Simulation summary

| Formula | Symmetry | Functional | Result |
|---|---|---|---|
| AgAsS2 | R-3 | r²SCAN | As–S nearest-neighbor distance 2.23 Å; Ag–S nearest-neighbor distance 2.61 Å |
| KNdTe₂ | R-3m, no. 166 | r²SCAN+rVV10 | Nd–Te nearest-neighbor distance 3.18 Å; K–Te nearest-neighbor distance 3.50 Å |